Crystal & Symmetry & System & Method & Vacancy-induced change in total magnetic moment [μB] \\
\hline
cubic La4Pt6O19 & I23 & neutral oxygen vacancy & r²SCAN & -3.75 \\
tetragonal ScPt7 & I4/mmm & neutral platinum vacancy & r²SCAN & 0.00 \\
rhombohedral Li3InV2O8 & R3 & neutral oxygen vacancy & r²SCAN & 0.00 \\
orthorhombic TaMoO4 & Cmmm & neutral molybdenum vacancy & r2SCAN+U & 0.00 \\
hexagonal Rh2PtBi2Sb & P63/mmc & neutral platinum vacancy & r2SCAN+rVV10 & 0.00 \\
rock-salt CrN & - & neutral nitrogen vacancy & r²SCAN & 0.37 \\
orthorhombic LuY4Co4Al3 & Pmc21 & neutral yttrium vacancy & r²SCAN & 0.22 \\
tetragonal Ta2N3 & P-4m2 & neutral nitrogen vacancy & r²SCAN & 0.00 \\
orthorhombic V2Ni2Pt & Immm & neutral nickel vacancy & r²SCAN & 0.29 \\
pyrochlore La2Hf2O7 & Fd-3m & neutral O vacancy & r²SCAN & 0.00 \\
tetragonal PbZrO4 & I41/a & neutral oxygen vacancy & r²SCAN & 0.00 \\
orthorhombic BaIrGa3 & Imma & neutral iridium vacancy & r²SCAN & 0.00 \\